Relaxed structures from a DFT study of interstitial O near the interface of Al2O3 on 4H-SiC(0001)

They can include metastable forms and reference structures, such as a clean host or a free molecule. Learned potentials proposed many of the starting structures, and made any amorphous part.

A periodic cell (Al50C75H4O82Si75), relaxed in r2SCAN:
286
Lattice="11.0974 0 0 -0.4268 11.0892 0 0.2194 0.2714 24.2736" pbc="T T T"
C 8.151 0.754 0.146
C 7.307 3.706 0.212
C 4.258 4.401 0.169
C 6.476 6.62 0.224
C 0.424 8.152 0.2
C 5.567 9.585 0.199
C 0.07 0.033 0.31
C 5.159 1.471 0.301
C 1.266 5.175 0.346
C 3.415 7.464 0.282
C 8.671 8.885 0.257
C 2.208 2.265 0.356
C 10.271 2.943 0.397
C 9.442 5.931 0.411
C 2.572 10.4 0.35
Si 6.46 0.22 0.811
Si 5.586 3.229 0.822
Si 4.726 6.143 0.761
Si 6.878 8.362 0.792
Si 8.979 10.644 0.849
Si 8.523 2.452 0.888
Si 7.711 5.406 0.905
Si 1.691 6.956 0.86
Si 3.914 9.145 0.926
Si 0.866 9.812 0.925
Si 3.501 1.014 0.993
Si 0.464 1.759 0.987
Si 2.623 4.005 0.974
Si 10.689 4.699 1.042
Si 9.9 7.654 0.979
C 6.449 0.257 2.735
C 5.585 3.226 2.745
C 4.724 6.184 2.707
C 6.897 8.399 2.716
C 3.46 1.014 2.837
C 0.493 1.744 2.838
C 8.563 2.474 2.786
C 2.598 3.977 2.83
C 7.719 5.43 2.792
C 1.734 6.917 2.772
C 9.866 7.661 2.837
C 3.878 9.155 2.795
C 0.895 9.872 2.802
C 9.019 10.632 2.753
C 10.698 4.688 2.876
Si 9.848 1.257 3.426
Si 6.857 1.985 3.396
Si 3.898 2.749 3.435
Si 8.975 4.196 3.448
Si 6.002 4.953 3.389
Si 3.035 5.713 3.41
Si 8.146 7.163 3.411
Si 5.176 7.902 3.368
Si 2.175 8.637 3.424
Si 10.281 9.394 3.432
Si 7.303 10.124 3.38
Si 4.332 10.864 3.426
Si 1.757 0.501 3.453
Si 0.902 3.474 3.473
Si 0.045 6.432 3.461
C 1.753 0.512 5.329
C 9.858 1.263 5.315
C 6.862 1.993 5.296
C 3.889 2.742 5.32
C 0.901 3.475 5.343
C 8.996 4.211 5.33
C 6.009 4.958 5.291
C 3.034 5.703 5.307
C 0.045 6.433 5.337
C 8.147 7.174 5.304
C 5.17 7.91 5.277
C 2.178 8.645 5.313
C 10.285 9.4 5.315
C 7.301 10.127 5.283
C 4.316 10.868 5.311
Si 6.448 0.267 5.928
Si 3.463 1.012 5.941
Si 8.565 2.488 5.942
Si 5.598 3.237 5.933
Si 2.612 3.977 5.947
Si 7.716 5.452 5.934
Si 4.742 6.193 5.931
Si 9.855 7.672 5.938
Si 6.87 8.406 5.927
Si 3.89 9.14 5.932
Si 0.899 9.876 5.947
Si 9.001 10.626 5.934
Si 0.472 1.747 5.951
Si 10.708 4.707 5.957
Si 1.754 6.924 5.951
C 6.441 0.268 7.81
C 3.461 1.019 7.818
C 0.476 1.75 7.829
C 8.565 2.493 7.827
C 5.604 3.245 7.817
C 2.611 3.976 7.829
C 10.712 4.71 7.835
C 7.728 5.461 7.815
C 4.742 6.197 7.82
C 1.755 6.922 7.833
C 9.859 7.68 7.812
C 6.866 8.41 7.815
C 3.885 9.147 7.824
C 0.903 9.875 7.825
C 9.001 10.632 7.814
Si 5.173 1.516 8.437
Si 10.278 2.977 8.449
Si 10.718 11.107 8.445
Si 8.135 0.764 8.452
Si 2.188 2.251 8.458
Si 7.305 3.754 8.469
Si 4.322 4.472 8.453
Si 1.326 5.199 8.468
Si 9.433 5.962 8.455
Si 6.453 6.684 8.467
Si 3.46 7.424 8.465
Si 0.469 8.149 8.461
Si 8.572 8.907 8.452
Si 5.591 9.636 8.47
Si 2.607 10.386 8.46
C 8.115 0.763 10.344
C 5.173 1.532 10.304
C 10.267 2.969 10.328
C 4.321 4.469 10.346
C 9.452 5.984 10.323
C 8.569 8.92 10.328
C 10.723 11.098 10.325
C 2.194 2.26 10.364
C 7.314 3.779 10.383
C 1.326 5.187 10.368
C 6.461 6.684 10.354
C 3.452 7.423 10.362
C 0.479 8.142 10.352
C 5.579 9.634 10.374
C 2.607 10.402 10.36
Si 0.471 1.743 10.913
Si 8.549 2.487 10.907
Si 5.612 3.248 10.941
Si 10.689 4.712 10.949
Si 8.993 10.641 10.922
Si 6.4 0.276 10.987
Si 3.485 1.045 10.963
Si 2.618 3.985 10.959
Si 7.784 5.524 11.047
Si 4.758 6.199 10.96
Si 1.748 6.901 10.977
Si 9.855 7.706 10.973
Si 6.869 8.406 11.008
Si 3.872 9.145 10.971
Si 0.903 9.864 10.954
H 0.498 1.699 12.387
O 10.593 4.672 12.532
H 4.723 6.173 12.452
O 6.177 0.326 12.613
O 3.625 1.132 12.636
O 8.433 2.436 12.565
O 5.59 3.181 12.609
O 2.757 4.007 12.636
O 1.835 6.861 12.641
O 9.753 7.895 12.625
O 6.907 8.278 12.606
O 3.742 9.24 12.623
O 0.885 9.675 12.597
O 9.081 10.741 12.553
O 8.015 5.696 12.677
Al 4.253 10.823 13.487
Al 3.96 2.878 13.59
Al 8.128 7.448 13.565
Al 9.353 4.146 13.666
Al 2.015 8.503 13.682
Al 10.191 9.459 13.696
Al 9.574 1.074 13.75
Al 6.902 2.382 13.758
Al 2.561 5.454 13.924
O 10.326 2.655 14.142
O 10.523 11.164 14.389
O 7.966 1.047 14.597
O 5.124 1.941 14.637
O 7.742 3.79 14.585
O 8.705 8.948 14.606
O 2.72 10.187 14.597
O 3.928 4.411 14.723
O 2.89 7.122 14.727
O 2.084 1.779 14.814
O 0.476 8.766 14.777
O 1.264 4.612 14.949
Al 1.136 11.145 14.859
Al 0.721 2.867 15.035
O 9.76 5.272 15.047
O 5.174 10.439 15.116
O 7.624 6.857 15.235
Al 7.914 5.166 15.723
Al 6.678 11.205 15.763
Al 0.137 5.551 15.967
Al 3.841 9.649 16.067
Al 8.143 8.436 16.207
Al 4.742 1.439 16.269
Al 4.451 4.443 16.404
Al 2.854 7.206 16.487
O 11.021 2.439 16.626
O 0.989 6.933 16.637
Al 0.394 8.663 16.6
O 0.639 10.764 16.598
O 6.249 4.427 16.694
O 4.538 8.042 16.826
O 2.324 8.93 16.848
O 6.407 1.418 16.866
O 7.369 10.056 16.89
O 3.493 11.164 17.013
O 9.712 8.521 17.124
O 4.073 2.834 17.153
O 8.873 5.1 17.309
O 3.264 5.576 17.251
Al 0.285 1.004 17.569
Al 6.89 2.989 17.636
O 0.338 4.758 17.623
Al 10.046 3.61 17.719
O 7.285 7.514 17.696
Al 1.954 10.507 17.852
O 8.569 2.616 17.973
Al 5.623 7.833 18.214
Al 8.641 6.541 18.315
O 1.888 1.17 18.4
Al 1.875 5.227 18.389
Al 3.327 2.191 18.629
O 0.591 9.143 18.599
O 9.735 11.247 18.559
Al 7.09 10.355 18.665
Al 9.897 9.149 18.935
O 5.521 9.535 18.908
O 10.603 2.662 19.223
O 2.386 3.618 19.185
Al 9.133 1.48 19.344
O 6.269 3.531 19.267
O 9.826 7.315 19.375
O 2.72 10.058 19.351
O 7.395 0.852 19.486
O 4.64 1.273 19.514
O 5.35 6.51 19.512
O 1.721 6.541 19.615
O 8.184 9.368 19.589
O 8.103 5.63 19.727
Al 4.318 10.564 19.731
Al 1.807 8.486 19.797
Al 6.467 5.164 19.939
Al 1.006 2.885 20.065
Al 5.926 2.225 20.464
O 3.381 8.167 20.616
Al 9.383 6.396 20.858
O 10.196 9.676 20.946
O 1.322 1.369 21.015
O 0.7 4.345 20.996
Al 4.443 6.94 21.063
O 9.541 1.114 21.155
Al 1.58 5.906 21.349
Al 11.022 0.25 21.394
Al 8.481 9.254 21.383
O 4.748 3.018 21.492
O 1.362 9.111 21.511
O 4.493 10.342 21.485
O 3.402 5.565 21.62
O 11.018 6.843 21.715
O 8.285 7.498 21.716
O 7.3 2.402 21.757
O 6.488 5.237 21.776
O 9.174 4.879 21.941
O 5.733 7.923 21.87
Al 3.03 9.325 22.047
O 7.246 10.409 21.982
Al 8.245 1.003 22.391
Al 7.666 4.006 22.501
Al 10.813 4.456 22.45
Al -0.013 8.518 22.503
Al 5.745 9.632 22.503
Al 2.109 1.156 22.592
Al 3.972 4.097 22.557
Al 6.903 6.83 22.562
O 0.537 0.396 23.1
O 2.657 2.734 23.122
O 3.506 8.028 23.135
O 9.389 9.232 23.119
O 2.695 10.865 23.114
O 10.507 2.951 23.216
O 1.208 5.243 23.178
H 5.292 1.737 23.479
H 9.681 6.28 23.598

A periodic cell (Al50C75H4O82Si75, charge +1, net moment 1 μB), relaxed in r2SCAN:
286
Lattice="11.0974 0 0 -0.4268 11.0892 0 0.2194 0.2714 24.2736" pbc="T T T"
C 8.153 0.751 0.154
C 7.314 3.703 0.213
C 4.273 4.408 0.171
C 6.48 6.616 0.214
C 0.42 8.163 0.2
C 5.569 9.592 0.185
C 0.037 0.035 0.279
C 5.164 1.48 0.316
C 1.276 5.191 0.342
C 3.412 7.48 0.266
C 8.663 8.866 0.26
C 2.566 10.448 0.271
C 2.202 2.304 0.37
C 10.268 2.942 0.372
C 9.449 5.922 0.406
Si 6.467 0.219 0.82
Si 5.599 3.233 0.84
Si 4.735 6.154 0.762
Si 6.877 8.358 0.794
Si 8.53 2.442 0.9
Si 7.718 5.403 0.906
Si 1.695 6.974 0.866
Si 3.912 9.168 0.903
Si 0.875 9.835 0.896
Si 8.979 10.633 0.875
Si 3.487 1.034 0.988
Si 0.494 1.744 0.961
Si 2.635 4.019 0.996
Si 10.706 4.696 1.048
Si 9.907 7.65 0.988
C 6.451 0.258 2.739
C 4.724 6.191 2.703
C 6.894 8.401 2.715
C 3.46 1.02 2.83
C 0.487 1.749 2.821
C 8.566 2.475 2.789
C 5.589 3.232 2.751
C 2.603 3.99 2.842
C 7.722 5.433 2.79
C 1.736 6.925 2.772
C 9.869 7.662 2.84
C 3.874 9.166 2.776
C 0.903 9.884 2.779
C 9.012 10.628 2.768
C 10.704 4.691 2.876
Si 1.758 0.508 3.448
Si 9.852 1.256 3.427
Si 6.861 1.986 3.403
Si 3.902 2.754 3.441
Si 6.006 4.96 3.394
Si 3.039 5.722 3.42
Si 8.147 7.166 3.413
Si 5.176 7.91 3.365
Si 2.178 8.647 3.419
Si 10.287 9.396 3.429
Si 7.301 10.123 3.39
Si 4.332 10.87 3.426
Si 0.905 3.473 3.475
Si 8.979 4.198 3.45
Si 0.049 6.435 3.466
C 1.754 0.517 5.324
C 9.861 1.266 5.315
C 6.864 1.996 5.298
C 3.891 2.746 5.321
C 0.903 3.477 5.343
C 8.998 4.215 5.329
C 6.011 4.965 5.291
C 3.036 5.709 5.311
C 0.048 6.436 5.337
C 8.149 7.178 5.303
C 5.168 7.916 5.274
C 2.18 8.652 5.307
C 10.291 9.404 5.311
C 7.301 10.13 5.287
C 4.316 10.872 5.308
Si 6.448 0.271 5.933
Si 3.463 1.017 5.943
Si 8.568 2.491 5.945
Si 5.6 3.242 5.936
Si 7.718 5.457 5.936
Si 4.743 6.2 5.934
Si 9.857 7.677 5.939
Si 6.869 8.41 5.93
Si 3.89 9.146 5.934
Si 0.901 9.882 5.948
Si 9.003 10.63 5.936
Si 0.473 1.751 5.955
Si 2.612 3.981 5.95
Si 10.71 4.71 5.96
Si 1.756 6.931 5.954
C 6.442 0.271 7.812
C 3.463 1.022 7.819
C 0.479 1.753 7.831
C 8.568 2.496 7.827
C 5.606 3.249 7.817
C 2.614 3.98 7.83
C 10.715 4.713 7.835
C 7.731 5.465 7.814
C 4.745 6.202 7.821
C 1.757 6.927 7.833
C 9.861 7.683 7.811
C 6.868 8.412 7.815
C 3.886 9.151 7.824
C 0.906 9.88 7.825
C 9.004 10.635 7.814
Si 5.175 1.52 8.441
Si 10.72 11.111 8.448
Si 8.136 0.767 8.454
Si 2.19 2.255 8.462
Si 10.28 2.981 8.452
Si 7.308 3.758 8.469
Si 4.324 4.476 8.455
Si 1.328 5.203 8.47
Si 9.435 5.966 8.456
Si 6.455 6.687 8.47
Si 3.462 7.428 8.467
Si 0.47 8.154 8.463
Si 8.573 8.91 8.453
Si 5.592 9.639 8.473
Si 2.609 10.391 8.465
C 8.116 0.767 10.345
C 5.176 1.536 10.308
C 10.27 2.971 10.33
C 4.325 4.472 10.345
C 9.455 5.987 10.323
C 8.57 8.922 10.328
C 10.726 11.101 10.326
C 2.197 2.264 10.368
C 7.319 3.783 10.378
C 1.33 5.19 10.368
C 6.463 6.685 10.355
C 3.454 7.426 10.363
C 0.481 8.146 10.353
C 5.581 9.635 10.373
C 2.609 10.407 10.366
Si 0.474 1.746 10.917
Si 8.551 2.49 10.909
Si 5.62 3.252 10.936
Si 10.694 4.715 10.949
Si 8.995 10.643 10.922
Si 6.403 0.275 10.991
Si 3.488 1.05 10.973
Si 2.622 3.988 10.962
Si 7.788 5.525 11.048
Si 4.761 6.202 10.963
Si 1.75 6.903 10.978
Si 9.857 7.708 10.975
Si 6.871 8.406 11.01
Si 3.874 9.146 10.973
Si 0.905 9.867 10.959
H 0.503 1.699 12.391
O 10.601 4.675 12.532
H 4.727 6.176 12.454
O 6.175 0.317 12.616
O 3.633 1.144 12.647
O 8.432 2.446 12.567
O 5.606 3.194 12.604
O 2.768 4.011 12.639
O 1.833 6.861 12.64
O 9.751 7.896 12.625
O 6.907 8.275 12.607
O 3.743 9.24 12.626
O 0.885 9.677 12.602
O 9.077 10.741 12.553
O 8.02 5.69 12.677
Al 4.247 10.82 13.482
Al 4 2.906 13.58
Al 8.128 7.442 13.565
Al 9.574 1.073 13.75
Al 9.359 4.146 13.66
Al 2.008 8.494 13.683
Al 10.182 9.456 13.695
Al 6.91 2.395 13.769
Al 2.557 5.448 13.929
O 10.329 2.652 14.134
O 10.509 11.155 14.395
O 7.969 1.054 14.602
O 5.155 1.976 14.643
O 7.748 3.795 14.6
O 8.699 8.947 14.607
O 2.717 10.174 14.604
O 3.942 4.422 14.723
O 2.881 7.116 14.729
O 0.47 8.761 14.779
O 2.062 1.749 14.857
Al 1.12 11.122 14.865
Al 0.712 2.853 15.044
O 1.27 4.595 14.962
O 9.77 5.274 15.038
O 5.154 10.487 15.142
O 7.628 6.851 15.238
Al 7.95 5.168 15.726
Al 6.691 11.21 15.77
Al 0.138 5.533 15.977
Al 3.825 9.648 16.071
Al 4.758 1.406 16.248
Al 8.143 8.431 16.204
Al 4.461 4.433 16.405
Al 2.85 7.196 16.485
O 10.971 2.434 16.628
O 0.986 6.92 16.644
Al 0.383 8.646 16.599
O 0.608 10.734 16.602
O 6.253 4.425 16.755
O 4.537 8.041 16.812
O 6.416 1.408 16.895
O 2.318 8.918 16.862
O 7.377 10.057 16.895
O 3.477 11.159 17.032
O 4.08 2.811 17.127
O 9.703 8.49 17.136
O 8.914 5.111 17.306
O 3.275 5.569 17.254
Al 0.251 0.991 17.554
O 0.359 4.737 17.639
Al 6.864 2.98 17.68
O 7.293 7.514 17.69
Al 10.05 3.609 17.751
Al 1.923 10.489 17.855
O 8.544 2.659 18.083
Al 5.63 7.816 18.187
Al 8.666 6.561 18.299
O 1.855 1.152 18.384
Al 1.896 5.208 18.391
O 9.684 11.244 18.531
Al 3.306 2.151 18.565
O 0.584 9.129 18.603
Al 7.106 10.356 18.669
Al 9.9 9.162 18.946
O 5.54 9.515 18.887
O 10.643 2.635 19.235
O 2.422 3.597 19.183
O 6.177 3.485 19.348
Al 9.16 1.482 19.389
O 9.827 7.325 19.393
O 2.682 10.058 19.37
O 7.362 0.855 19.544
O 4.613 1.214 19.478
O 5.358 6.494 19.488
O 1.741 6.528 19.626
O 8.198 9.384 19.61
O 8.096 5.62 19.695
Al 4.307 10.497 19.68
Al 1.807 8.458 19.789
Al 6.47 5.149 19.911
Al 1.041 2.881 20.08
Al 5.956 2.061 20.431
O 3.422 8.175 20.577
Al 9.358 6.392 20.846
O 0.717 4.346 21.001
Al 4.457 6.924 21.029
O 10.233 9.728 20.986
O 1.514 1.415 21.058
O 9.606 1.141 21.175
Al 1.596 5.9 21.349
Al 8.516 9.264 21.398
Al 11.156 0.318 21.492
O 1.38 9.003 21.512
O 4.51 10.361 21.451
O 4.436 2.571 21.605
O 3.451 5.503 21.582
O 10.986 6.788 21.742
O 8.25 7.489 21.684
O 7.224 2.369 21.79
O 6.432 5.173 21.762
O 9.138 4.873 21.912
O 5.72 7.911 21.869
Al 3.031 9.321 22.027
O 7.269 10.414 21.987
Al 3.007 1.448 22.111
Al 8.287 0.997 22.4
Al 10.803 4.537 22.434
Al 7.67 3.983 22.502
Al 6.888 6.807 22.548
Al -0.028 8.527 22.503
Al 5.763 9.631 22.484
Al 3.95 4.075 22.598
O 2.732 10.947 23.032
O 3.494 8.024 23.122
O 9.357 9.147 23.133
O 0.401 0.272 23.159
O 2.618 2.803 23.188
O 10.446 3.034 23.213
O 1.246 5.259 23.178
H 5.36 1.74 23.495
H 9.68 6.289 23.595

A periodic cell (Al50C75H4O82Si75, charge +2), relaxed in r2SCAN:
286
Lattice="11.0974 0 0 -0.4268 11.0892 0 0.2194 0.2714 24.2736" pbc="T T T"
C 8.165 0.826 0.12
C 7.287 3.758 0.212
C 4.285 4.466 0.166
C 6.482 6.673 0.212
C 0.433 8.116 0.184
C 8.696 8.907 0.206
C 5.573 9.643 0.181
C 2.568 10.495 0.228
C 5.149 1.537 0.3
C 10.275 3.234 0.27
C 3.424 7.53 0.269
C 2.236 2.391 0.361
C 1.294 5.243 0.41
C 9.423 6.022 0.425
Si 6.426 0.282 0.819
Si 8.588 2.579 0.82
Si 5.589 3.29 0.85
Si 4.733 6.209 0.767
Si 6.835 8.398 0.829
Si 0.475 2.132 0.879
Si 7.713 5.462 0.908
Si 1.712 6.992 0.883
Si 3.911 9.215 0.898
Si 0.932 9.738 0.854
Si 8.697 10.612 0.927
Si 3.464 1.091 0.971
Si 2.662 4.098 1.009
Si 9.915 7.696 0.994
Si 10.68 4.839 1.09
C 6.442 0.315 2.725
C 0.462 1.816 2.719
C 8.573 2.544 2.729
C 5.582 3.284 2.749
C 4.72 6.241 2.704
C 6.88 8.45 2.725
C 0.875 9.945 2.719
C 9.001 10.676 2.729
C 3.452 1.072 2.808
C 2.607 4.041 2.849
C 7.712 5.486 2.788
C 1.741 6.984 2.783
C 9.861 7.72 2.839
C 3.868 9.225 2.767
C 10.698 4.778 2.906
Si 1.738 0.576 3.388
Si 9.841 1.336 3.381
Si 6.867 2.051 3.379
Si 3.896 2.804 3.442
Si 5.999 5.011 3.398
Si 3.035 5.775 3.432
Si 8.142 7.211 3.422
Si 5.155 7.957 3.374
Si 2.172 8.703 3.411
Si 10.28 9.439 3.413
Si 7.261 10.17 3.402
Si 4.315 10.927 3.42
Si 0.896 3.547 3.464
Si 8.977 4.261 3.451
Si 0.05 6.503 3.486
C 1.741 0.57 5.275
C 9.857 1.314 5.272
C 6.868 2.046 5.275
C 3.889 2.791 5.315
C 0.897 3.521 5.328
C 8.992 4.262 5.324
C 6.006 5.013 5.29
C 3.031 5.759 5.314
C 0.046 6.494 5.347
C 8.145 7.225 5.303
C 5.16 7.965 5.273
C 2.171 8.71 5.295
C 10.284 9.456 5.289
C 7.297 10.178 5.28
C 4.312 10.923 5.296
Si 6.443 0.325 5.924
Si 3.453 1.064 5.926
Si 0.468 1.796 5.934
Si 8.567 2.538 5.932
Si 5.599 3.287 5.93
Si 2.61 4.027 5.947
Si 7.713 5.501 5.94
Si 4.738 6.245 5.939
Si 9.853 7.727 5.942
Si 6.864 8.452 5.931
Si 3.885 9.197 5.931
Si 0.895 9.938 5.931
Si 9.003 10.681 5.923
Si 10.706 4.759 5.956
Si 1.753 6.984 5.958
C 6.441 0.315 7.8
C 3.455 1.061 7.803
C 0.475 1.792 7.81
C 8.569 2.535 7.813
C 5.606 3.288 7.81
C 2.61 4.021 7.825
C 10.714 4.754 7.828
C 7.729 5.506 7.815
C 4.743 6.244 7.82
C 1.755 6.972 7.834
C 9.858 7.728 7.81
C 6.864 8.457 7.811
C 3.883 9.194 7.819
C 0.902 9.925 7.809
C 9.002 10.678 7.799
Si 8.138 0.807 8.444
Si 5.169 1.559 8.428
Si 2.186 2.293 8.45
Si 10.282 3.019 8.439
Si 8.572 8.951 8.449
Si 10.719 11.151 8.441
Si 7.309 3.794 8.466
Si 4.324 4.515 8.451
Si 1.326 5.244 8.47
Si 9.435 6.005 8.457
Si 6.453 6.729 8.469
Si 3.462 7.47 8.467
Si 0.469 8.199 8.461
Si 5.591 9.683 8.469
Si 2.603 10.431 8.456
C 8.123 0.797 10.335
C 5.173 1.568 10.296
C 10.274 3.002 10.313
C 4.328 4.506 10.343
C 9.455 6.016 10.327
C 8.571 8.954 10.323
C 10.727 11.134 10.322
C 2.195 2.296 10.356
C 7.324 3.81 10.38
C 1.326 5.222 10.373
C 6.461 6.724 10.35
C 3.454 7.463 10.361
C 0.48 8.184 10.352
C 5.585 9.679 10.374
C 2.606 10.44 10.356
Si 0.473 1.779 10.91
Si 8.565 2.517 10.901
Si 5.621 3.282 10.928
Si 8.999 10.669 10.918
Si 6.409 0.321 10.98
Si 3.484 1.079 10.959
Si 2.623 4.017 10.952
Si 10.687 4.739 10.955
Si 7.78 5.56 11.046
Si 4.76 6.238 10.96
Si 1.748 6.938 10.975
Si 9.857 7.738 10.971
Si 6.871 8.443 11.011
Si 3.877 9.186 10.965
Si 0.907 9.902 10.965
H 0.495 1.737 12.387
O 10.574 4.648 12.538
H 4.726 6.207 12.452
O 6.206 0.413 12.62
O 3.626 1.165 12.634
O 8.474 2.437 12.564
O 5.616 3.191 12.601
O 2.781 4.017 12.632
O 1.828 6.888 12.637
O 9.753 7.905 12.626
O 6.911 8.316 12.61
O 3.765 9.284 12.616
O 0.899 9.707 12.613
O 9.089 10.736 12.552
O 7.981 5.732 12.673
Al 4.27 10.862 13.498
Al 4.03 2.895 13.55
Al 8.103 7.428 13.562
Al 6.913 2.301 13.713
Al 9.374 4.063 13.68
Al 2.046 8.495 13.669
Al 10.16 9.432 13.702
Al 9.581 1.035 13.772
Al 2.563 5.405 13.932
O 10.34 2.601 14.2
O 10.464 11.1 14.457
O 7.974 1.01 14.606
O 5.112 1.877 14.623
O 7.732 3.733 14.567
O 8.702 8.893 14.633
O 2.75 10.128 14.622
O 3.943 4.367 14.732
O 2.903 7.071 14.719
O 0.513 8.811 14.799
O 2.026 1.609 14.949
Al 1.084 10.978 14.881
O 1.28 4.517 14.967
Al 0.728 2.761 15.108
O 9.755 5.219 15.059
O 5.211 10.393 15.107
O 7.616 6.806 15.249
Al 7.915 5.103 15.685
Al 6.704 11.152 15.769
Al 0.147 5.481 15.95
Al 3.883 9.569 16.037
Al 8.163 8.349 16.229
Al 4.737 1.375 16.259
Al 4.446 4.386 16.415
Al 2.862 7.14 16.474
O 1 6.872 16.603
Al 0.402 8.599 16.63
O 10.984 2.347 16.724
O 6.232 4.364 16.741
O 0.595 10.633 16.68
O 4.567 7.959 16.802
O 6.404 1.355 16.885
O 2.359 8.862 16.883
O 7.411 10.018 16.92
O 3.559 11.064 17.029
O 9.72 8.432 17.148
O 4.067 2.773 17.155
O 8.809 4.932 17.297
O 3.256 5.518 17.271
Al 0.356 0.927 17.616
Al 6.884 2.923 17.646
O 0.32 4.707 17.614
O 7.297 7.395 17.732
Al 10.025 3.552 17.763
Al 2.021 10.456 17.815
O 8.552 2.505 18.05
Al 5.629 7.734 18.195
O 1.956 1.112 18.351
Al 1.856 5.168 18.39
Al 8.544 6.298 18.351
Al 3.32 2.166 18.626
O 0.574 8.911 18.618
Al 7.094 10.291 18.678
O 5.537 9.447 18.891
O 10.478 0.307 19.007
Al 9.922 8.756 18.98
O 2.348 3.571 19.231
O 6.156 3.386 19.326
O 10.515 2.837 19.392
O 9.798 7.006 19.355
O 2.624 10.031 19.393
O 4.606 1.146 19.496
Al 9.152 1.552 19.492
O 5.361 6.4 19.497
O 8.226 9.284 19.531
O 7.407 0.779 19.589
O 1.714 6.419 19.686
Al 4.279 10.415 19.672
O 8.08 5.358 19.774
Al 1.835 8.34 19.765
Al 6.415 5.028 19.945
Al 0.969 2.9 20.169
Al 5.944 1.985 20.428
O 3.489 8.162 20.489
Al 9.396 6.164 20.902
O 10.185 9.419 20.873
Al 10.664 11.197 20.889
O 1.459 1.356 21.038
Al 4.443 6.877 21.011
O 9.627 1.086 21.278
O 0.711 4.209 21.274
Al 8.453 9.091 21.34
Al 1.503 5.846 21.443
O 4.509 10.329 21.445
O 1.415 8.854 21.466
O 4.423 2.577 21.575
O 3.423 5.505 21.61
O 8.228 7.311 21.61
O 10.947 6.758 21.744
O 7.202 2.293 21.798
O 6.386 5.09 21.796
O 5.725 7.855 21.849
O 9.21 4.644 22.027
Al 3.025 9.307 21.974
O 7.258 10.302 21.957
Al 2.989 1.471 22.061
Al 8.243 0.885 22.369
Al -0.039 8.519 22.449
Al 7.627 3.919 22.52
Al 5.727 9.563 22.487
Al 3.963 4.094 22.596
Al 6.866 6.744 22.551
Al 10.826 4.324 22.768
O -0.007 10.574 22.753
O 2.7 10.974 22.99
O 3.553 8.099 23.122
O 9.231 8.99 23.109
O 2.627 2.833 23.166
O 1.249 5.314 23.262
H 5.353 1.797 23.48
H 9.712 6.34 23.611
C 0.118 11.058 23.913
O 0.258 1.214 24.007
